r2SCAN+rVV10 run on (benzene)(1,3-cyclohexadiene)ruthenium adsorbed on bare Co(0001), coverage 1.19 per nm², intact (remark: partly dissociated, with a bond stretched by over 18%) finished: shortest Ru-Co bond length between adsorbate and surface = 2.74 angstrom, shortest C-Co bond length between adsorbate and surface = 2.03 angstrom, shortest H-Co bond length between adsorbate and surface = 1.81 angstrom, largest change in Ru-C bond length on adsorption = 0.759 angstrom, largest C-C bond length change upon adsorption = 0.063 angstrom, largest change in C-H bond length on adsorption = 0.062 angstrom